[r²SCAN] Ti7TcO16 in P2_1/m: atomic volume = 12 Å3/atom
[r²SCAN] CaSi4O9 in C2: atomic volume = 14 Å3/atom
[r²SCAN] K6Si2H5S4Cl in I4: E_ST(h⁺) = 0.85 eV, STH level depth = 1.82 eV
[r2SCAN+rVV10] KGaTe2 in I4/mcm: ionisation energy of a hydrogen-like donor = 41.9 meV, effective donor Bohr radius a_D = 17.4 Å, static relative permittivity ε_r screening a point charge = 10.0
[r²SCAN] Sr8CuNiFe2Ge4O24 in P4mm: ρ_calc = 6.05 g cm⁻³, energy above the lowest-energy combination of other phases = 81 meV atom⁻¹, E_coh per atom = 5.10 eV/atom, density of states at the Fermi level = 0.20 per eV per atom
[r2SCAN+U] SrNiO3 in P63cm: magnetic moment per atom = 0.0 Bohr magnetons per atom
[G0W0 from r2SCAN (with r2SCAN's spin-orbit coupling added)] SnS2 in Fd-3m: theoretical direct QP gap (G₀W₀+SOC) = 2.39 eV, theoretical offset of the smallest direct gap above the band gap in G0W0 with SOC = 0.14 eV
[r²SCAN] La4Cu3Ge2O6 in C2/m: magnetic moment per atom = 0.0 Bohr magnetons per atom
[HSE] Li3Bi in Pm-3m: atomic volume = 39 Å3/atom
[r²SCAN] Ba4CuZn3Si19 in R3c: bulk modulus K = 78 GPa
[r²SCAN] Pb12HgZr11O36 in P1, (1-21) surface (remark: may be polar): E_surf = 0.8 J/m2
[r²SCAN] LiRe2Al5 in P4/mmm: formation energy per atom = -0.2 eV/atom
[r²SCAN] LiCuO2 in Pnma: formation energy per atom = -1.2 eV/atom
[r2SCAN+U] NiMnAl2O6 in P-1 (remark: the magnetic order is undecided): magnetic moment per atom = 0.0 Bohr magnetons per atom
[r²SCAN] Ba5Hg3O(001) slab in P4/nmm: adsorption energy of intact NH3 (r²SCAN) = -0.56 eV
[r²SCAN] CsBa3Ir6O19 in R3: modulus of rigidity (G) = 50 GPa, tensile modulus = 131 GPa